DFT results

* bare TiN(100) surface, reaction LaCp3 → C15H14La* + H* (by C-H scission, on the surface's metal atoms; LaCp3 = tris(cyclopentadienyl)lanthanum) at a full inhibitor layer of butanethiol (bound by BuSH → C4H9S* + ½ H2; 5.6 per nm²), 1.78 nm² cell, gas at 10 Pa: transition-state theory on rev-vdW-DF2//r2SCAN+rVV10 (remark: not checked against measurements; from a constrained structure, not a true saddle; other bonds change too; the final products' energy is unknown; the inhibitors move aside, over an unknown barrier; the reference layer relaxed to a lower form; with estimated vibrations) log10 of the net rate per site in s⁻¹, ignoring competing reactions (150 °C) -75.6, log10 of the net rate per site in s⁻¹, ignoring competing reactions (250 °C) -61.4, log10 of the net rate per site in s⁻¹, ignoring competing reactions (350 °C) -51.7
* pristine W(110), reaction [C4H12NSi]* + MoCp2H2 → H* + [C4H12NSi]MoH(C5H5)2* (MoCp2H2 = bis(cyclopentadienyl)dihydridomolybdenum) at a full inhibitor layer of bis(dimethylamino)dimethylsilane (bound by SiMe2(NMe2)2 → SiC4H12N* + C2H6N*; 1.3 per nm²), 1.48 nm² cell, gas at 10 Pa: transition-state theory on r2SCAN+rVV10 (remark: not checked against measurements; from a constrained structure, not a true saddle; other bonds change too; with estimated vibrations) log10 of the net rate per site in s⁻¹, ignoring competing reactions (150 °C) -21.1, log10 of the net rate per site in s⁻¹, ignoring competing reactions (250 °C) -17.2, log10 of the net rate per site in s⁻¹, ignoring competing reactions (350 °C) -14.6